Calculated properties

tetragonal Sr$_2$FeO$_3$Br (space group No. 129), 2D form, 2 layers thick by BEEF-vdW (remark: doubtful) -> work function 5.3 eV
La6Ag5Al, (010) film, about 8 Å thick ({110} on the underlying cubic axes), with Au for the outermost Ag by HSE06 -> work function 2.9 eV
Mg5Cu4Zn (space group P4/mmm), (110) surface, 8.8 Å film by r²SCAN -> work function 3.9 eV
tetragonal TiNb$_2$Mn$_3$ (space group No. 123), (110) surface plane, 4.2 Å thin film by r²SCAN (remark: doubtful) -> work function 4.3 eV
tetragonal YNbSi (space group No. 129), (100) surface plane, 5.9 Å thin film by LDA -> work function 3.3 eV
rhombohedral ScZr$_3$Ru$_4$ (space group No. 166), (10$\bar{1}$0) surface plane, 5.3 Å thin film by r²SCAN -> work function 3.6 eV
cubic MgPd$_2$Cu (space group No. 225), (110) surface plane, 8.6 Å thin film by LDA -> work function 4.5 eV
rhombohedral vanadium aluminium carbide (space group No. 160), (11$\bar{2}$0) surface plane, 8.6 Å thin film by GGA-PBEsol -> work function 3.8 eV